Computed values

- ML TiS₃/1T-TaS₂: r2SCAN+rVV10 change of vacuum level on adding the sheet -0.073 eV
- CaPtSi [No. 14]: r2SCAN meta-GGA field gradient Vzz (Pt) 33.8 ×10²¹ V/m², field gradient's asymmetry (Pt) 0.13